Computed values

Compound & Symmetry & Case & Functional & Remark & Result \\
\hline
cubic argon (Ar) & No. 225 & at 4 GPa & r²SCAN+D3(BJ) & - & cell volume per atom 25.9 Å³/atom \\
orthorhombic La2NiSn & No. 62 & - & optB88-vdW & doubtful: it includes the strain energy of another functional's geometry & enthalpy of formation -0.59 eV atom⁻¹ \\
monoclinic AsAuTe & No. 15 & - & PBEsol & doubtful: it relaxed to a cell whose proportions differ from the given one's by over 8% & cell volume per atom 23.7 Å³/atom \\
cubic AlCo2Si & No. 225 & (001)-layered antiferromagnetic order & PBEsol & - & ρ 6.703 g/cm^3; average nearest-neighbour interatomic distance 2.410 Å \\